Computed values

(100) Fe2PdAl2B2 surface in Cmmm, no. 65, 7.2 Å slab | DFT-r2SCAN | net magnetization 0.53 μB/atom
NbVAs2Te2 in C2/c | DFT-HSE06 | net magnetization 0.29 μB/atom
(11-20) RbLiRuF6 surface in P312, no. 149, 10.6 Å slab | HSEsol (remark: doubtful) | net magnetization 0.11 μB/atom
PdNi, (001) surface slab, slab thickness ca. 9 Å, Miller indices {311} referred to the underlying cubic lattice | DFT-r2SCAN | net magnetization 0.59 μB/atom